Simulation summary

Calculations on an O atom (bonded to 2 Ga and 1 Zn; to 3 Ga and 1 Zn without the defect; 2.76 Å from the defect) at interstitial H (charge -1; as H on metal; nearest metals Ga at 1.6 Å, In at 2.7 Å, Ga at 2.7 Å, Ga at 2.9 Å and Zn at 2.9 Å) in low-density amorphous structure of InGaZnO₄ at 5.24 grams per cubic centimetre with HSE06 on r2SCAN geometries (remark: such values missed their lab check; a learned potential made the glass; usually not the lowest form at this charge; the sign means little, as η is near 1) yield a NQCC C_Q for ¹⁷O of -3.61 MHz.